DFT results

formula; symmetry; case; method; density of states within about 0.2 eV of the Fermi level [states/eV per atom]
(110) TiPdAu surface; I4mm; 9.4 Å slab; hybrid DFT (HSE06); 0.454